{"formula": "FeNiPt6", "sg": "P4/mmm, #123", "xc": "DFT-r2SCAN", "color coordinate L*": 87, "CIELAB a*": -1, "color parameter b*": 0.00, "C*ab": 1}
{"formula": "YNiP", "sg": "P63/mmc, #194", "xc": "DFT-r2SCAN", "color coordinate L*": 69, "CIELAB a*": 12, "color parameter b*": 12, "C*ab": 17}
{"formula": "Rh2Ir", "sg": "I4/mmm, #139", "xc": "DFT-r2SCAN", "color coordinate L*": 92, "CIELAB a*": -2, "color parameter b*": 3, "C*ab": 3}
{"formula": "La2Rh4ZnGe3", "sg": "P-4m2", "xc": "DFT-r2SCAN", "color coordinate L*": 76, "CIELAB a*": 0.00, "color parameter b*": 2, "C*ab": 2}
{"formula": "RuIr3Ga4", "sg": "I4/mmm, #139", "xc": "DFT-r2SCAN", "color coordinate L*": 72, "CIELAB a*": 2, "color parameter b*": -2, "C*ab": 2}
{"formula": "Ba2In2Sb2P", "sg": "P-1", "xc": "r2SCAN+rVV10", "color coordinate L*": 73, "CIELAB a*": 1, "color parameter b*": -1, "C*ab": 1}
{"formula": "ZrNb2", "sg": "I4/mmm, #139", "xc": "DFT-r2SCAN", "color coordinate L*": 81, "CIELAB a*": 2, "color parameter b*": 5, "C*ab": 5}
{"formula": "Sr2RhPd3Sb4", "sg": "P-4m2, #115", "xc": "DFT-r2SCAN", "color coordinate L*": 74, "CIELAB a*": 6, "color parameter b*": 19, "C*ab": 20}
{"formula": "CaRhGe3", "sg": "Cmmm", "xc": "DFT-r2SCAN", "color coordinate L*": 70, "CIELAB a*": 5, "color parameter b*": -2, "C*ab": 5}
{"formula": "CaPtN", "sg": "P42/mmc, #131", "xc": "DFT-r2SCAN", "color coordinate L*": 69, "CIELAB a*": 10, "color parameter b*": 11, "C*ab": 15}
{"formula": "Mg2HfRh4Sn", "sg": "P4/mmm", "xc": "DFT-r2SCAN", "color coordinate L*": 77, "CIELAB a*": -1, "color parameter b*": 3, "C*ab": 4}
{"formula": "ScZrNi2", "sg": "Amm2, #38", "xc": "DFT-r2SCAN", "color coordinate L*": 79, "CIELAB a*": 1, "color parameter b*": 2, "C*ab": 2}
{"formula": "HfPd7Sb2", "sg": "I4/mmm, #139", "xc": "DFT-r2SCAN", "color coordinate L*": 82, "CIELAB a*": -2, "color parameter b*": 0.00, "C*ab": 2}
{"formula": "Y3Rh9Sn3Ge2", "sg": "P-62m, #189", "xc": "DFT-r2SCAN", "color coordinate L*": 78, "CIELAB a*": 1, "color parameter b*": 6, "C*ab": 6}
{"formula": "Y8As3PSe4", "sg": "R-3m, #166", "xc": "DFT-r2SCAN", "color coordinate L*": 48, "CIELAB a*": -10, "color parameter b*": -15, "C*ab": 18}
{"formula": "Hf3Ru2Au", "sg": "P4/mmm, #123", "xc": "DFT-r2SCAN", "color coordinate L*": 75, "CIELAB a*": -1, "color parameter b*": 8, "C*ab": 8}
{"formula": "Tm2Al3Si2", "sg": "C2/m, #12", "xc": "DFT-r2SCAN", "color coordinate L*": 81, "CIELAB a*": 0.00, "color parameter b*": 0.00, "C*ab": 0.00}
{"formula": "Ba3Zn2Ge2", "sg": "C2/m, #12", "xc": "DFT-r2SCAN", "color coordinate L*": 72, "CIELAB a*": -2, "color parameter b*": 4, "C*ab": 4}
{"formula": "Ti4Cu3Au", "sg": "P4mm, #99", "xc": "DFT-r2SCAN", "color coordinate L*": 83, "CIELAB a*": -5, "color parameter b*": 11, "C*ab": 12}
{"formula": "Pd3Ag4Au4", "sg": "Immm", "xc": "DFT-r2SCAN", "color coordinate L*": 81, "CIELAB a*": 1, "color parameter b*": 8, "C*ab": 8}
{"formula": "Sc3SnN", "sg": "Cmmm, #65", "xc": "DFT-r2SCAN", "color coordinate L*": 72, "CIELAB a*": -4, "color parameter b*": 7, "C*ab": 8}
{"formula": "InGaTe", "sg": "P3m1, #156", "xc": "r2SCAN+rVV10", "color coordinate L*": 87, "CIELAB a*": 3, "color parameter b*": -2, "C*ab": 3}
{"formula": "Y2IrPd3Ga4", "sg": "P-4m2, #115", "xc": "DFT-r2SCAN", "color coordinate L*": 80, "CIELAB a*": 3, "color parameter b*": 7, "C*ab": 7}
{"formula": "La4Ag3Sb8", "sg": "I-42m, #121", "xc": "r2SCAN+rVV10", "color coordinate L*": 71, "CIELAB a*": -2, "color parameter b*": -5, "C*ab": 5}